First-principles data

When the H_i-O_Ni defect pair (O off-center) in nickel monosilicide (NiSi) (#62) (MnP type structure, 96-site supercell, 2.32 Å apart, sharing no host neighbours, H beside 1 Ni and 1 Si, O beside 3 Si) is calculated with PBEsol on rescaled r2SCAN geometries (remark: not checked against measurements; may include binding to the vacancy beside O), the binding energy (positive if they attract) is 0.356 eV. We ran rev-vdW-DF2//r2SCAN+rVV10 on the reaction AgI* → Ag vacancy + AgI(g) at a top Ag atom (originally bonded to 4 Cl) on AgCl(100) (1.81 nm² cell) (remark: not checked against measurements; the whole slab distorted, so it may not be the real surface) and found that its desorption energy of the etch product is 2.41 eV. We ran HSE on a Ge vacancy near the interface of GeO2 on Ge(001) (7.9 Å into the Ge from interface 1, at a site bonded to 4 Ge) (remark: one site in one model; a nearby site is lower; a lower state of another sort isn't counted; not converged with the cell's size; this method missed its lab check) and found that its effective correlation energy U (charge -3) is 0.25 eV. When the first transition state in the aqueous oxidation of the Si-Si bond of Si(OH)3-SiF3 (a cluster model of silicon) by peracetic acid (3 further explicit waters, etchant at 1 mol/L, multistep oxidation; at this point: Si-O forms and H transfer) is calculated with ωB97M-V/SMD//B3LYP-D4, the Si-Si Wiberg bond order (bond to the leaving group) is 0.80, the intrinsic atomic orbital charge on the central Si is 1.51 e and the intrinsic atomic orbital charge on the leaving Si is 1.54 e. We ran HISS on N on O's site in amorphous Ga-Zn oxide (Ga:Zn = 2:1) (at an O site originally bonded to Ga at 1.83 Å, Ga at 1.84 Å, Zn at 2.02 Å, Fermi level at the conduction band minimum, against ½N2 and ½O2) (remark: a learned potential made the glass; not checked against measurements, and a related check on crystals missed; one site in one model) and found that its formation energy (charge +1) is 7.11 eV and its formation energy (charge -1) is 3.66 eV. We ran DD-r2SCAN on a complex of the boron vacancy and a beryllium-for-boron substitution in zinc-blende boron nitride (in its lowest form at each charge) (remark: the pair may not be bound; not checked against measurements) and found that its relaxation volume (charge -2, Fermi level at the valence band top) is 4.9 Å³, its relaxation volume (charge -2, Fermi level at the conduction band bottom) is 3.7 Å³, its slope of the formation energy with tensile biaxial strain in the (001) plane (charge -2, Fermi level at the valence band top, minimum over orientations) is -241 meV/%, its slope of the formation energy with tensile biaxial strain in the (001) plane (charge -2, Fermi level at the valence band top, maximum over orientations) is -149 meV/%, its slope of the formation energy with tensile strain under uniaxial stress along [110] (charge -2, Fermi level at the valence band top, minimum over orientations) is -164 meV/% and its slope of the formation energy with tensile strain under uniaxial stress along [110] (charge -2, Fermi level at the valence band top, maximum over orientations) is -55 meV/%. When the reactant complex of the gas-phase protolysis TaH3Cp2 + CH3C(O)OH → TaH3(CH3C(O)O)Cp + CpH (singlet) is calculated with ωB97M-V//ωB97X-D3(BJ) (remark: not checked against measurements), the enthalpy at 298 K relative to the separated reactants is -37.5 kJ/mol. When a zinc interstitial defect in α-gallium mononitride (neutral, 1e20 defects/cm³) is calculated with HSE06 (partly with r2SCAN force constants) + T-matrix and Boltzmann transport (remark: the same calculation in r2SCAN missed its lab check), the lattice thermal conductivity at 300 K (perpendicular to c) is 107 W/(m K) and the lattice thermal conductivity at 300 K (along c) is 94.0 W/(m K). When a complex of a germanium-for-yttrium substitution and an aluminum-for-yttrium substitution in C-type yttrium sesquioxide (charge 0, spin 1/2, on the Y site with 6 O at a mean 2.28 Å and the Y site with 6 O at a mean 2.28 Å, about C1 symmetry, nucleus: Al with 4 O at 1.82 to 1.89 Å, part of the defect, 3.87 Å from the atom with the most spin) is calculated with r2SCAN on HSE06 geometries (remark: this charge is never the stable one), the quadrupole coupling eQVzz/h of ²⁷Al is -5.35 MHz and the net spin on the atom (in its Voronoi cell) is 0.000 electrons. When dangling bond on a germanium atom with two Ge and one O nearest neighbors, in the vicinity of the HfO2/Ge(001) interface (0.4 Å into the Ge from interface 2, the lower (001) face of Ge against HfO2, total charge 0, reaction: Ge-H + H′2 → Ge-H′ + HH′) is calculated with r2SCAN + transition-state theory with a kT/h prefactor (remark: one path at one site in one model; an end point may not be fully relaxed; more than one step, with one saddle converged; not checked against measurements), the log10 of the zero-point-corrected reverse rate per second (at 125 °C) is 5.5 and the log10 of the zero-point-corrected reverse rate per second (at 400 °C) is 8.8. We ran HSE on O_i near the a-HfO2/a-InGa3Zn2O8 interface (2.5 Å into the amorphous HfO2 from interface 1, bonded to 2 Hf + 1 O at charge +2, bonded to 3 Hf + 1 Zn at charge -2, Fermi level at the VBM of amorphous InGa3Zn2O8, against O2 molecules) (remark: one site in one model; the defect moves or rebonds away from this site; not checked against measurements) and found that its formation energy (charge +1) is -0.14 eV, its formation energy (charge 0) is 0.96 eV and its formation energy (charge -1) is 3.79 eV. When a complex of a lithium interstitial defect and a carbon-for-oxygen substitution in m-hafnium(IV) oxide (charge 0, spin 1/2, on the O site with 4 Hf at a mean 2.20 Å, about C1 symmetry, nucleus: C with 1 Li at 2.09 Å and 4 Hf at 2.17 to 2.31 Å, part of the defect and with the most spin) is calculated with HSE, the principal ¹³C hyperfine value (smallest in size) is -27.7 MHz, the principal ¹³C hyperfine value (middle in size) is -28.8 MHz, the principal ¹³C hyperfine value (largest in size) is 147 MHz and the core-polarization part of the isotropic ¹³C hyperfine coupling is -67.2 MHz. When the reaction Ni(CH2CHCH2)(Cp)* → Ni(Cp)* + CH2CHCH2* on Si-terminated NiSi2(111) precovered with 7.8 Cl per nm² (1.15 nm² cell) is calculated with optB88-vdW//rev-vdW-DF2 (remark: the same calculation in rev-vdW-DF2 missed its lab check on clean surfaces' barriers; the surface itself rearranges; the layer rearranges into a higher form than its reference, and a lower one may exist), the activation barrier from the adsorbed reactant is 1.74 eV and the energy of the transition state relative to the gas-phase reactant is 0.90 eV. We ran r²SCAN on an O atom (bonded to 1 In and 2 Ga; 2.64 Å from the defect) at an O vacancy holding one H (charge -1; as H on metal; the missing O was bonded to 2 In, 1 Ga and 1 Zn; nearest metals Ga at 2.1 Å, In at 2.2 Å, Zn at 2.2 Å, In at 2.4 Å and Zn at 3.2 Å) in amorphous multicomponent oxide with In, Ga and Zn cations in a mole ratio of 1:3:2 (remark: not checked against measurements; a learned potential made the glass; it may ionize in a larger cell; metals trap two of the electrons, and in HSE06 such forms are almost never as stable as charge +1; without the cell's charged background, about 0.2 eV higher per unit of positive charge; with the core hole its sign may differ) and found that its initial-state O 1s binding-energy shift (relative to its element's mean in the defect-free film) is 0.24 eV and its initial-state O 1s binding-energy shift (relative to the same atom without the defect) is 0.04 eV. When the reaction O-H* + In(NMe2)3 → O-In(NMe2)2* + HNMe2 (first ligand exchange) on amorphous InGaZnO4 with 6.9 OH per nm² (1.16 nm² cell) is calculated with r2SCAN+rVV10 (remark: this method missed its lab check on barriers; a barrierless path may exist; a higher saddle may lie on the way; a lower path may exist; one patch of a glass that a learned potential made; the path ends above the lowest product, and the step's own rise may be far lower), the overall barrier (largest rise from any state to a later one, desorption included) is 1.40 eV. When a shorted capacitor of wurtzite Al0.67Sc0.33N (0001) on Ti-ended TiN(111) and under W(110) (8 cation planes thick, ordered alloy with zigzag chains of the rarer cation, rock-salt TiN and bcc W strained to fit the film, abrupt single-domain model, polarized away from the top interface, at the interface that the polarization points away from) is calculated with r2SCAN+rVV10 (remark: not checked against measurements; the bottom electrode is strained by up to 5.6%), the areal density of contacts from the film's Sc to the electrode's W is 15.7 per nm², the shortest length of contacts from the film's Sc to the electrode's W is 2.70 Å and the mean length of contacts from the film's Sc to the electrode's W is 3.31 Å. When a complex of a boron-for-silicon substitution and a boron-for-silicon substitution in 4H-carborundum (4H polytype, charge -1, C1 symmetry, local vibrational mode: the 4th highest of 5, in a phonon gap) is calculated with r²SCAN (remark: its lab check passed, but had no case like this), the harmonic wavenumber is 675 cm-1 and the harmonic wavenumber (¹⁰B in place of ¹¹B at both of the defect's B) is 682 cm-1. We ran r²SCAN on an O atom (bonded to 2 Ga and 1 Zn; 3.74 Å from the defect) at interstitial H (charge -1; as H on metal; nearest metals Zn at 1.7 Å, Ga at 1.7 Å, Ga at 2.6 Å, Ga at 2.6 Å and Ga at 3.3 Å) in amorphous gallium zinc oxide with an atomic Ga:Zn ratio of 5:1 (remark: not checked against measurements; a learned potential made the glass; usually not the lowest form at this charge; without the cell's charged background, about 0.2 eV higher per unit of positive charge; with the core hole its sign may differ) and found that its initial-state O 1s binding-energy shift (relative to its element's mean in the defect-free film) is -0.04 eV and its initial-state O 1s binding-energy shift (relative to the same atom without the defect) is -0.13 eV. When a sodium substitutional in carbon (C) (#227) (charge 0, spin 3/2, about Td symmetry, nucleus: Na with 12 C at 1.90 to 2.57 Å, part of the defect, 1.9 Å from the atom with the most spin) is calculated with PBEsol on HSE06 geometries, the quadrupole coupling eQVzz/h of ²³Na is 0.00 MHz and the net spin on the atom (in its Voronoi cell) is 0.158 electrons. When an N vacancy with added H near the HfO2/GaN(0001) interface (1.5 Å into the GaN from interface 1, the Ga face, (0001), of GaN against HfO2) is calculated with HSE (remark: one site in one model; the defect moves or rebonds away from this site; includes a wider rearrangement of the stack; the passivant doesn't stay bonded at the defect; its depth differs with its charge; not checked against measurements), the passivation reaction energy (negative if exothermic) exchanging atoms with H2 molecules (Fermi level at mid-gap of GaN) is -1.08 eV. When an intermediate formed when IrCl3 undergoes gas-phase ligand exchange with AlI3 to yield IrCl2I and AlClI2 (triplet, with both the old and the new bonds) is calculated with ωB97X-D3(BJ), the Al-Cl distance (bond that the reaction forms) is 2.18 Å and the Al-Cl Mayer bond order (bond that the reaction forms) is 0.94. When gaseous InMe(OSiMe3) (name: methyl(trimethylsiloxo)indium) is calculated with binary-encounter-Bethe (BEB) theory on G0W0 levels//ωB97X-D3(BJ) (remark: not checked against measurements), the electron-impact ionization rate coefficient (Maxwellian electrons, kT = 2 eV) is 7.4e-16 m³/s, the electron-impact ionization rate coefficient (Maxwellian electrons, kT = 3 eV) is 5.3e-15 m³/s, the electron-impact ionization rate coefficient (Maxwellian electrons, kT = 5 eV) is 3.3e-14 m³/s and the electron-impact ionization rate coefficient (Maxwellian electrons, kT = 10 eV) is 1.6e-13 m³/s. We ran GGA-PBEsol on a cluster of 6 antimony atoms on a silanized, (101)-oriented α-cristobalite SiO2 substrate with 2.4 trimethylsilyloxy and 2.4 OH groups per square nanometre (lowest form found, unreacted with the surface) (remark: the same calculation in r2SCAN+rVV10 missed its lab check; may include a change of the surface itself) and found that its binding energy per atom against free atoms (positive if bound) is 2.60 eV, its energy to split into adsorbed clusters of 4 and 2 atoms is 1.42 eV and its energy to split into adsorbed clusters of 3 and 3 atoms is 3.13 eV. When gaseous Nb(OEt)4 (name: tetraethoxoniobium) is calculated with binary-encounter-Bethe (BEB) theory on G0W0 levels//ωB97X-D3(BJ) (remark: not checked against measurements), the peak total electron-impact ionization cross section is 36.7 Å² and the electron energy at the peak of the ionization cross section is 78 eV. When the step in which adsorbed CH3 and adsorbed O react to give adsorbed CH2 and adsorbed OH on Rh(100) is calculated with rev-vdW-DF2 (remark: this method missed its lab check), the activation barrier from the separately adsorbed reactants is 0.95 eV. We ran r2SCAN+rVV10 on the reaction Mg-O + H2 → Mg-H + H-O of one molecule with one Mg-O bond in MgSiO3 with an amorphous structure (at one 1.99 Å bond picked as typical, with the attacked Mg bonded to 5 O, and the leaving O to 1 Si and 2 Mg at angles of 121° and 145° to the bond, with the molecule beside it, before it reacts) (remark: a learned potential made the glass) and found that its Bader charge of the attacked Mg is 1.71 e, its Bader charge of the leaving O is -1.63 e, its Bader charge of the molecule's attacking H is -0.04 e and its Bader charge of the transferred H is 0.02 e. We ran CCSD(T)//ωB97X-D3(BJ) on the gas-phase silylation Ta(CH3)3Cl2 + Si2H6 → Ta(SiH3)(CH3)2Cl2 + SiH3CH3 (remark: not checked against measurements) and found that its reaction enthalpy at 298 K is -0.6 kJ/mol. We ran PBEsol ΔSCF on r2SCAN+rVV10 geometries on an N atom (in C8H24N4Ta; bonded to 2 C and Ta; accepting an H bond from N; one of 4 alike) of the adsorbed product of the step N-H* + Ta(NMe2)5 → N-Ta(NMe2)4* + HNMe2 on NH-terminated TiN(111) (1 ML of NH on the sites of the next N layer) (coverage 1.08 per nm²) (remark: its lab check passed, but had no case like this; an idealized termination; the product may have lower forms; the hole is probably overscreened in this small cell) and found that its core-level N 1s binding energy (from the Fermi level, calibrated to one measured line) is 398.45 eV and its core-level N 1s binding-energy shift (relative to the substrate's own line) is 1.02 eV. We ran PBEsol (partly with r2SCAN force constants) + T-matrix on a cobalt substitutional in diamond cubic elemental silicon (charge +1) (remark: not checked against measurements; from a small supercell, whose images affect the defect strongly; sensitive to a small gap between the defect's levels) and found that its lowest resonant phonon-scattering frequency (sharp or broad, from the scattering phase shifts) is 2.9 THz. When the second intermediate in the cleavage of the W–O bond of the WO3 cluster model WO2(OH)-OWO2OH by HF2⁻ in aqueous solution (1 further explicit water, etchant at 1 mol/L, a path on which the metal first binds the new group; at this point: with the bond whole and a new group other than water on the metal) is calculated with B3LYP-D4/C-PCM, the W-O distance (bond to the leaving group) is 1.958 Å. We ran DD-PBE0 on HSE06 geometries on N on O's site next to N on O's site in alpha-quartz GeO2 (P3121) (charge -1, spin 1/2, about C1 symmetry, nucleus: Ge with 3 O at 1.74 to 1.76 Å and 1 N at 1.81 Å, 1.81 Å from the atom with the most spin) (remark: this charge is never the stable one; the isotropic part lacks core polarization) and found that its isotropic ⁷³Ge hyperfine coupling a is 23.0 MHz and its axial ⁷³Ge hyperfine coupling b (A∥ = a + 2b) is -0.59 MHz. We ran r2SCAN+rVV10 on rescaled rev-vdW-DF2 geometries on Si-terminated MnP-type RhSi(011) with one Si atom replaced by Rh at a depth of 2.6 Å (axes b < a < c) (remark: the same calculation in rev-vdW-DF2 missed its lab check on pure metals) and found that its substitution energy (Rh taken from solid Rh, Si returned to solid Si) is 3.28 eV and its segregation energy (from the like site 4.2 Å deep, negative if this site is favored) is -0.27 eV.